First-principles data

orthorhombic TaAlB in Cmcm, #63, (001) surface plane, 7.7 Å film / PET-OMAD-S (machine-learned potential) / γ_surf: 2.76 J/m^2